First-principles data

Crystal & Space group & experimental value & Theory & Remark & Energy of formation [eV/atom] \\
\hline
Cu3Si & P63/mmc & Cu3Si (phase not stated): formation enthalpy -13.6 kJ/mol, or -0.0352 eV/atom & MACE-MPA-0 (machine-learned potential) & - & -0.05 \\
NbW$_3$RuC$_5$ & P3m1 & - & r²SCAN & - & -0.08 \\
PbSi$_5$C$_4$Ge$_2$ & P3m1 & - & LAK & - & 0.52 \\
TaW$_3$Rh$_2$ & Cmmm & - & rVV10 & doubtful: it includes the strain energy of another functional's geometry & -0.07 \\
TaSnS$_3$Se & P3m1 & - & SCAN+rVV10 & - & -0.58 \\
MoWSe2Te2 & P3m1 & - & SCAN+rVV10 & - & -0.35 \\
SrLaAgSSe$_2$ & Cmcm & - & PBEsol+D3(BJ) & doubtful: it includes the strain energy of another functional's geometry & -1.62 \\
ZnNi$_2$In & P6$_3$/mmc & - & r²SCAN & - & -0.16 \\